DFT results

MgScSe2 in P-3m1, Cl substituting for Se (next to 3 Mg and 3 Sc), 1 in 18; r²SCAN; lattice constant a 3.858 Å; lattice constant c 19.07 Å; mean distance from the doped site to its 6 nearest neighbours 2.902 Å; change in volume per atom 0.143 %